Simulation summary

initially clean, unterminated 4H-SiC(11-20) after adsorbing 3.7 nm⁻² of S, removal of one surface atom as SiS(g), 1.07 nm² supercell | HSE06//r²SCAN+rVV10 (remark: not checked against measurements; an upper bound) | removal energy (at the easiest site found, with any ligands taken from the surface) 5.81 eV
non-crystalline InGaZnO<sub>4</sub>, reaction In-O + HCl → In-Cl + H-O of one molecule with one In-O bond, one In–O bond (2.12 Å, chosen for a low saddle-point energy), In under attack 6-fold coordinated by O, leaving O shared by 1 Zn and 2 In at 116° and 138° to the bond | r²SCAN+rVV10 (remark: this method missed its lab check on reaction energies; a learned potential made the glass; other bonds change too; the search is unsure in glasses with a metal; the molecule falls apart with no barrier) | reaction energy (from the free gas and the empty glass, negative if favourable) -0.42 eV